Al2Co4Si3Ge [Cm], 10 GPa | DFT-PBEsol | density of states N(E) averaged over approximately E_F ± 0.2 eV: 0.281 states/eV per atom
V2NbSb [Ama2] | WC | density of states N(E) averaged over approximately E_F ± 0.2 eV: 0.660 states/eV per atom